DFT results

r2SCAN+rVV10 gives orthorhombic BaMnSn2Se4 (space group No. 63) a mean Bader atomic volume of barium of 28.1 Å3, a mean Bader atomic volume of manganese of 14.2 Å3, a mean Bader atomic volume of tin of 23.8 Å3 and a mean Bader atomic volume of selenium of 34.1 Å3.
r2SCAN+rVV10 predicts that C14H12Br2N2Pb (space group C2/c) has a mean Bader atomic volume of nitrogen of 14.7 Å3, a mean Bader atomic volume of hydrogen of 6.7 Å3, a mean Bader atomic volume of lead of 25.1 Å3, a mean Bader atomic volume of carbon of 9.9 Å3 and a mean Bader atomic volume of bromine of 42.1 Å3.
r2SCAN predicts that orthorhombic Sr3Ga2O5Cl2 (space group No. 19) has a mean Bader atomic volume of strontium of 18.1 Å3, a mean Bader atomic volume of gallium of 9.2 Å3, a mean Bader atomic volume of oxygen of 16.5 Å3 and a mean Bader atomic volume of chlorine of 32.0 Å3.
r2SCAN gives orthorhombic V12GaAs3 (space group No. 47) a mean Bader atomic volume of vanadium of 11.5 Å3, a mean Bader atomic volume of gallium of 16.6 Å3 and a mean Bader atomic volume of arsenic of 18.5 Å3.
r2SCAN predicts that tetragonal Sr2CuGa3Al4 (space group No. 115) has a mean Bader atomic volume of strontium of 19.0 Å3, a mean Bader atomic volume of copper of 22.1 Å3, a mean Bader atomic volume of gallium of 29.4 Å3 and a mean Bader atomic volume of aluminum of 14.2 Å3.
r2SCAN+U+rVV10 gives cubic Rb2CrI6 (space group No. 225) a mean Bader atomic volume of rubidium of 29.8 Å3, a mean Bader atomic volume of chromium of 11.4 Å3 and a mean Bader atomic volume of iodine of 46.1 Å3.
r2SCAN predicts that tetragonal Ca2GeB2O7 (space group No. 113) has a mean Bader atomic volume of calcium of 11.3 Å3, a mean Bader atomic volume of germanium of 7.2 Å3, a mean Bader atomic volume of boron of 1.2 Å3 and a mean Bader atomic volume of oxygen of 13.4 Å3.
r2SCAN+rVV10 gives triclinic C16H9F4IN4O (space group No. 2) a mean Bader atomic volume of carbon of 9.4 Å3, a mean Bader atomic volume of hydrogen of 5.6 Å3, a mean Bader atomic volume of oxygen of 17.1 Å3, a mean Bader atomic volume of nitrogen of 14.2 Å3, a mean Bader atomic volume of iodine of 42.8 Å3 and a mean Bader atomic volume of fluorine of 14.9 Å3.
r2SCAN predicts that hexagonal HfCu2Zn3 (space group No. 194) has a mean Bader atomic volume of hafnium of 14.3 Å3, a mean Bader atomic volume of copper of 14.9 Å3 and a mean Bader atomic volume of zinc of 14.1 Å3.
r2SCAN predicts that rhombohedral Ta4Nb3Ni6 (space group No. 166) has a mean Bader atomic volume of tantalum of 15.4 Å3, a mean Bader atomic volume of niobium of 15.1 Å3 and a mean Bader atomic volume of nickel of 13.1 Å3.
r2SCAN+rVV10 predicts that tetragonal KTcP (space group No. 129) has a mean Bader atomic volume of potassium of 28.9 Å3, a mean Bader atomic volume of technetium of 16.7 Å3 and a mean Bader atomic volume of phosphorus of 34.9 Å3.
r2SCAN gives hexagonal Y3NiGa5 (space group No. 189) a mean Bader atomic volume of yttrium of 15.8 Å3, a mean Bader atomic volume of nickel of 17.3 Å3 and a mean Bader atomic volume of gallium of 21.4 Å3.
r2SCAN predicts that orthorhombic Ti2VC2 (space group No. 63) has a mean Bader atomic volume of titanium of 9.6 Å3, a mean Bader atomic volume of vanadium of 9.2 Å3 and a mean Bader atomic volume of carbon of 12.6 Å3.
r2SCAN+rVV10 predicts that orthorhombic ammonium tetraborohydridoaluminate (space group No. 70) has a mean Bader atomic volume of nitrogen of 16.2 Å3, a mean Bader atomic volume of hydrogen of 9.0 Å3, a mean Bader atomic volume of aluminum of 4.0 Å3 and a mean Bader atomic volume of boron of 3.7 Å3.
r2SCAN+rVV10 predicts that hexagonal Ba2AgAuSb2 (space group No. 187) has a mean Bader atomic volume of barium of 27.8 Å3, a mean Bader atomic volume of silver of 26.3 Å3, a mean Bader atomic volume of gold of 30.3 Å3 and a mean Bader atomic volume of antimony of 36.6 Å3.
r2SCAN predicts that hexagonal CaAgIn (space group No. 189) has a mean Bader atomic volume of calcium of 14.9 Å3, a mean Bader atomic volume of silver of 28.9 Å3 and a mean Bader atomic volume of indium of 29.4 Å3.
r2SCAN+rVV10 gives monoclinic ordered La2BiSb0.5P0.5 (space group No. 10) a mean Bader atomic volume of lanthanum of 24.3 Å3, a mean Bader atomic volume of bismuth of 45.8 Å3, a mean Bader atomic volume of antimony of 43.5 Å3 and a mean Bader atomic volume of phosphorus of 36.8 Å3.
r2SCAN predicts that YHfPt4Ga2 (space group P-6m2) has a mean Bader atomic volume of yttrium of 14.1 Å3, a mean Bader atomic volume of hafnium of 13.2 Å3, a mean Bader atomic volume of platinum of 22.2 Å3 and a mean Bader atomic volume of gallium of 13.4 Å3.
r2SCAN+rVV10 predicts that monoclinic Rb6OI2Cl2 (space group No. 12) has a mean Bader atomic volume of rubidium of 29.5 Å3, a mean Bader atomic volume of oxygen of 22.9 Å3, a mean Bader atomic volume of iodine of 61.2 Å3 and a mean Bader atomic volume of chlorine of 39.5 Å3.
r2SCAN gives orthorhombic NbAsO4 (space group No. 33) a mean Bader atomic volume of niobium of 9.2 Å3, a mean Bader atomic volume of arsenic of 16.2 Å3 and a mean Bader atomic volume of oxygen of 13.8 Å3.
r2SCAN gives Ag6Zn6Ga (space group P6/mmm) a mean Bader atomic volume of silver of 18.5 Å3, a mean Bader atomic volume of zinc of 13.5 Å3 and a mean Bader atomic volume of gallium of 18.9 Å3.
r2SCAN gives orthorhombic Au2Zn3Al (space group No. 63) a mean Bader atomic volume of gold of 23.7 Å3, a mean Bader atomic volume of zinc of 16.9 Å3 and a mean Bader atomic volume of aluminum of 8.8 Å3.
r2SCAN predicts that tetragonal LiLa2Pt4Ge3 (space group No. 115) has a mean Bader atomic volume of lithium of 3.2 Å3, a mean Bader atomic volume of lanthanum of 21.2 Å3, a mean Bader atomic volume of platinum of 24.6 Å3 and a mean Bader atomic volume of germanium of 15.9 Å3.
r2SCAN predicts that tetragonal Ti3TaRu2 (space group No. 123) has a mean Bader atomic volume of titanium of 9.9 Å3, a mean Bader atomic volume of tantalum of 22.2 Å3 and a mean Bader atomic volume of ruthenium of 20.3 Å3.
r2SCAN+U predicts that MgCo2(PO4)2 (space group P21/c) has a mean Bader atomic volume of magnesium of 4.8 Å3, a mean Bader atomic volume of cobalt of 11.1 Å3, a mean Bader atomic volume of phosphorus of 2.8 Å3 and a mean Bader atomic volume of oxygen of 15.6 Å3.
r2SCAN+U+rVV10 predicts that NiBr3 (space group R-3) has a mean Bader atomic volume of nickel of 10.3 Å3 and a mean Bader atomic volume of bromine of 30.2 Å3.
r2SCAN predicts that hexagonal Ni7Ga (space group No. 187) has a mean Bader atomic volume of nickel of 10.8 Å3 and a mean Bader atomic volume of gallium of 10.9 Å3.
r2SCAN predicts that orthorhombic CoUSe3 (space group No. 62) has a mean Bader atomic volume of cobalt of 11.6 Å3, a mean Bader atomic volume of uranium of 19.5 Å3 and a mean Bader atomic volume of selenium of 24.5 Å3.
r2SCAN gives orthorhombic IrIn2Sn (space group No. 63) a mean Bader atomic volume of iridium of 23.4 Å3, a mean Bader atomic volume of indium of 19.9 Å3 and a mean Bader atomic volume of tin of 21.5 Å3.
r2SCAN+U gives trigonal BiCoRuO6 (space group No. 149) a mean Bader atomic volume of bismuth of 16.2 Å3, a mean Bader atomic volume of cobalt of 7.0 Å3, a mean Bader atomic volume of ruthenium of 9.6 Å3 and a mean Bader atomic volume of oxygen of 12.0 Å3.
r2SCAN gives monoclinic Y2PdZn2 (space group No. 12) a mean Bader atomic volume of yttrium of 17.5 Å3, a mean Bader atomic volume of palladium of 25.3 Å3 and a mean Bader atomic volume of zinc of 22.8 Å3.
r2SCAN gives Y4Ru3Pt (space group Pmmm) a mean Bader atomic volume of yttrium of 14.3 Å3, a mean Bader atomic volume of ruthenium of 25.0 Å3 and a mean Bader atomic volume of platinum of 26.9 Å3.